SevenNet-0 (machine-learned potential) predicts that orthorhombic Ga3AlAs2Sb2 (Pmm2, orthorhombic) has a lowest Γ-point phonon frequency excluding acoustic modes (imaginary reported as negative) of 48.53 cm⁻¹.
DFT (PBEsol) gives monoclinic RuMn3O8 (Pm, monoclinic) (+1.6% [100] uniaxial strain) (remark: not the ground state; doubtful) a DOS within ~0.4 eV of E_F of 0.255 states/eV per atom, a spin polarisation of the electronic states near the Fermi level of 31.67 % and a maximum site-projected spin moment of 2.460 μB.
DFT (PBEsol) predicts that Cu2HgSnO4 (I-42m) has a DOS within ~0.2 eV of E_F of 0.524 states/eV per atom, a spin polarisation of the electronic states near the Fermi level of -46.43 % and a maximum site-projected spin moment of 0.144 μB.
BLYP gives 9R Li (-1% [0001] uniaxial strain) (remark: without LO-TO splitting) a highest optical phonon frequency at Γ of 284 cm⁻¹.